| Compound | System | Functional | Remark | Log10 of the zero-point-corrected reverse rate per second (at 125 °C) | Log10 of the zero-point-corrected reverse rate per second (at 400 °C) |
|---|---|---|---|---|---|
| •As(Ga2As) dangling bond near the Al₂O₃/GaAs(001) interface with As termination | 1.6 Å into the GaAs from interface 2, the lower As-terminated (001) face of GaAs against Al2O3, total charge 0, reaction: As• + NH3 → As-NH2 + H | LC-ωPBE + transition-state theory with a kT/h prefactor | one path at one site in one model; the released atom ends up bonded, not free; an end point may not be fully relaxed; more than one step, with one saddle converged; not checked against measurements | -3.0 | 3.7 |
| defect-free O site near the interface of a-Al₂O₃ on the SnO(001) surface | 3.8 Å into the amorphous Al2O3 from interface 2, total charge +1, reaction: O-H → H on another O, sought towards the channel's middle | HISS + transition-state theory with a kT/h prefactor | one path at one site in one model; an end point may not be fully relaxed; the path dips below its end; not checked against measurements | -0.6 | 5.1 |
| Si DB with three O nearest neighbours near the Si(001)/SiO₂ interface (model #2) | 2.6 Å into the amorphous SiO2 from interface 1, total charge +1, reaction: Si-H → bare Si + H on a nearby anion | HISS + transition-state theory with a kT/h prefactor | one path at one site in one model; the products have a lower arrangement; the same calculation in HSE06 missed its lab check | 1.8 | 6.6 |
| regular O atom near the interface of Al2O3 on cation-terminated In0.5Ga0.5As(001) | 0.8 Å into the amorphous Al2O3 from interface 2, the lower cation-terminated (001) face of In0.5Ga0.5As against Al2O3, total charge +1, reaction: H in a bond of the channel → H on the interface's O | r²SCAN + transition-state theory with a kT/h prefactor | one path at one site in one model; the bonds that change differ from those named; the products have a lower arrangement; not checked against measurements | 4.3 | 8.1 |
| regular hafnium–oxygen bond near the interface of HfO₂ on GaAs(110) | 1.8 Å into the amorphous HfO2 from interface 1, the upper (110) face of GaAs against HfO2, total charge 0, reaction: Hf-O + H2 → Hf-H + H-O | HSE06 + transition-state theory with a kT/h prefactor | one path at one site in one model; the products have a lower arrangement; not checked against measurements | 10.5 | 11.7 |
| a Ge dangling bond (backed by two Ge and one O) near the interface of Al2O3 on Ge(001) | 0.9 Å into the Ge from interface 1, the upper (001) face of Ge against Al2O3, total charge 0, reaction: Ge• + HF → Ge-F + H | LC-ωPBE + transition-state theory with a kT/h prefactor | one path at one site in one model; the released atom ends up bonded, not free; the products have a lower arrangement; not checked against measurements | -1.5 | 4.6 |
| a Ge dangling bond (backed by three Ge) near the interface of GeO2 on Ge(001) | 0.9 Å into the Ge from interface 1, total charge 0, reaction: Ge-Cl + H2O → Ge-OH + HCl | HSE06 + transition-state theory with a kT/h prefactor | one path at one site in one model; the products have a lower arrangement; not checked against measurements | 10.3 | 11.6 |
| O3≡Si• dangling bond near the SiO₂/Si₀.₅Ge₀.₅(001) interface, with the Si₀.₅Ge₀.₅ pseudomorphically strained to Si | 3.6 Å into the amorphous SiO2 from interface 2, total charge 0, reaction: Si-F + H2O → Si-OH + HF | HSE06 + transition-state theory with a kT/h prefactor | one path at one site in one model; the products have a lower arrangement; not checked against measurements | 6.6 | 9.4 |